α-cristobalite SiO2(101) with OSiMe3 and OH coverages of 2.4 and 2.4 nm⁻², Cl atom (bonded to Nb; Cl-Nb 2.27 Å) of intact adsorbed NbCl5, coverage = 0.61/nm2 by r2SCAN ΔSCF on r2SCAN+rVV10 geometries (remark: not checked against measurements; one of several forms of this termination) -> Cl 2p3/2 CLS relative to gas-phase NbCl5 (Cl bonded to Nb, averaged over 5 atoms) -1.24 eV, initial-state term of the Cl 2p3/2 core-level binding-energy shift relative to Cl with an Nb neighbour in gaseous NbCl5, averaged over 5 such atoms -0.41 eV, final-state (screening) contribution to the Cl 2p3/2 binding-energy shift relative to Cl bonded to Nb in gaseous NbCl5, averaged over 5 such atoms -0.83 eV